At the LDA+U level, Co2PdCuO (P4/mmm) (remark: doubtful: it includes the strain energy of another functional's geometry) shows a mixing enthalpy with respect to Pm-3m Pd3CuO and Pm-3m Co3CuO of -51.52 meV atom⁻¹. At the ωB97X level, zirconium at the titanium position in Al2RuTi (F-43m) (1/16 substitution) shows a calculated largest gap near E_F of 5.019 eV and a calculated occupied-unoccupied gap of 5.019 eV. At the r²SCAN level, zirconium at the vanadium position in Mo6VTi (P4/mmm) (1/4 substitution) shows a unit cell dimension a of 4.444 Å, a lattice parameter c of 6.285 Å, a mean dopant-site bond length (CN = 8) of 2.768 Å and a relative change in volume per atom of 1.513 %. According to DFT-LDA, an ultrathin sheet of Zn2CdSe3 (P2_1/m) (N = 2 layers) has an E_vac − E_CBM of 4.52 eV.